First-principles data

bare copper(111), reaction [C2H5O]* + HfCp(NMe2)3 → NMe2* + [C2H5O]Hf(C5H5)(NMe2)2 (HfCp(NMe2)3 = (cyclopentadienyl)tris(dimethylamido)hafnium) at a full inhibitor layer of ethanol (bound by EtOH → C2H5O* + ½ H2; 4.7 per nm²), less one molecule per cell,, A = 1.48 nm², P = 10 Pa by transition-state theory on r2SCAN+rVV10 (remark: not checked against measurements; from a constrained structure, not a true saddle; with estimated vibrations) => lg(r_net / s⁻¹) per site, competing pathways excluded, T = 150 °C -0.7, lg(r_net / s⁻¹) per site, competing pathways excluded, T = 250 °C -1.1, lg(r_net / s⁻¹) per site, competing pathways excluded, T = 350 °C -1.3
amorphous Si₃N₄ with 4.3 NH₂ and 4.3 NH per 100 Å² of surface, reaction N-H* + MoO2Cl2 → N-MoO2Cl* + HCl at a full inhibitor layer of phenol (bound by phenol → C6H5O* + H*; 1.7 per nm²), A = 1.16 nm², P = 10 Pa by transition-state theory on r2SCAN+rVV10 (remark: not checked against measurements; its edge-sharing tetrahedra may be unusually reactive; one patch of a glass that a learned potential made; the slab has a lower form; with estimated vibrations) => lg(r_net / s⁻¹) per site, competing pathways excluded, T = 250 °C 0.8, lg(r_net / s⁻¹) per site, competing pathways excluded, T = 400 °C 0.7, lg(r_net / s⁻¹) per site, competing pathways excluded, T = 550 °C 0.6
bare Mo(110), reaction Ru(tmm)(CO)3 → C7H5O3Ru* + H* (by C-H scission; Ru(tmm)(CO)3 = tricarbonyl(trimethylenemethane)ruthenium) at a full inhibitor layer of trimethoxy(propyl)silane (bound by Si(nPr)(OMe)3 → SiC5H13O2* + CH2O* + ½ H2; 2.0 per nm²), 1.54 nm² cell, gas at 10 Pa by transition-state theory on rev-vdW-DF2//r2SCAN+rVV10 (remark: not checked against measurements; an unconfirmed saddle; assumes that the H is carried off; with estimated vibrations) => lg(r_net / s⁻¹) per site, competing pathways excluded, T = 150 °C -5.0, lg(r_net / s⁻¹) per site, competing pathways excluded, T = 250 °C -4.6, lg(r_net / s⁻¹) per site, competing pathways excluded, T = 350 °C -4.3
amorphous SiO₂ with 4.1×10¹⁴ OH/cm², reaction O-H* + HfCl4 → O-HfCl3* + HCl at a full inhibitor layer of CF3COOH (bound by CF3COOH + OH* → C2O2F3* + H2O; 3.4 per nm²), A = 1.45 nm², P = 10 Pa by transition-state theory on rev-vdW-DF2//r2SCAN+rVV10 (remark: not checked against measurements; one patch of a glass that a learned potential made; the slab has a lower form; with estimated vibrations) => lg(r_net / s⁻¹) per site, competing pathways excluded, T = 150 °C -10.6, lg(r_net / s⁻¹) per site, competing pathways excluded, T = 250 °C -8.7, lg(r_net / s⁻¹) per site, competing pathways excluded, T = 350 °C -7.5
amorphous Ta2O5 with 4.7 OH per nm², reaction C2H3O2* + H2O → AcOH + OH* at a full inhibitor layer of acetic acid (bound by AcOH + OH* → C2H3O2* + H2O; 3.9 per nm²), 1.27 nm² cell, gas at 10 Pa by transition-state theory on optB88-vdW//r2SCAN+rVV10 (remark: r2SCAN+rVV10 missed its lab check on layers' densities and losses; includes a rearrangement of the surface; one patch of a glass that a learned potential made; the loss may only thin the layer; the reference surface relaxed to a lower form; the slab has a lower form) => lg(r_net / s⁻¹) per site, competing pathways excluded, T = 150 °C -1.4, lg(r_net / s⁻¹) per site, competing pathways excluded, T = 250 °C -0.1, lg(r_net / s⁻¹) per site, competing pathways excluded, T = 350 °C 0.7, lg(r_net / s⁻¹) per site, competing pathways excluded, T = 450 °C 1.3
amorphous HfO₂ with 6.7×10¹⁴ OH/cm², reaction [C2H5O]* + HfI4 → I* + [C2H5O]HfI3 at a full inhibitor layer of ethanol (bound by EtOH + OH* → C2H5O* + H2O; 5.9 per nm²), less one molecule per cell,, A = 1.19 nm², P = 10 Pa by transition-state theory on rev-vdW-DF2//r2SCAN+rVV10 (remark: not checked against measurements; a lower path may exist; from a constrained structure, not a true saddle; in the adsorbed product the ligand only bridges to the surface; one patch of a glass that a learned potential made; the top may be a constrained point on the way into the layer; with estimated vibrations) => lg(r_net / s⁻¹) per site, competing pathways excluded, T = 150 °C -3.6, lg(r_net / s⁻¹) per site, competing pathways excluded, T = 250 °C -3.3, lg(r_net / s⁻¹) per site, competing pathways excluded, T = 350 °C -3.1
bare ruthenium(0001), reaction HfI4 → HfI4* (between the inhibitors) at a full inhibitor layer of ethanol (bound by EtOH → C2H5O* + ½ H2; 5.7 per nm²), less one molecule per cell,, A = 1.57 nm², P = 10 Pa by transition-state theory on optB88-vdW//r2SCAN+rVV10 (remark: not checked against measurements; from a constrained structure, not a true saddle; the inhibitors move aside, over an unknown barrier; the top may be a constrained point on the way into the layer; with estimated vibrations) => lg(r_net / s⁻¹) per site, competing pathways excluded, T = 150 °C 3.8, lg(r_net / s⁻¹) per site, competing pathways excluded, T = 250 °C 2.9, lg(r_net / s⁻¹) per site, competing pathways excluded, T = 350 °C 2.2
bare tungsten(110), reaction HfCl4 → HfCl3* + Cl* at a full inhibitor layer of methanethiol (bound by MeSH → CH3S* + ½ H2; 8.1 per nm²), less one molecule per cell,, A = 1.48 nm², P = 10 Pa by transition-state theory on rev-vdW-DF2//r2SCAN+rVV10 (remark: not checked against measurements; a higher saddle may lie on the way; a lower path may exist; a product has no bond to the surface, and might desorb; an unconfirmed saddle; other bonds change too; the inhibitors move aside, over an unknown barrier; the product can fall back, so it assumes a further step that takes 1 s; the reference layer relaxed to a lower form; with estimated vibrations) => lg(r_net / s⁻¹) per site, competing pathways excluded, T = 150 °C -8.1, lg(r_net / s⁻¹) per site, competing pathways excluded, T = 250 °C -9.2, lg(r_net / s⁻¹) per site, competing pathways excluded, T = 350 °C -10.0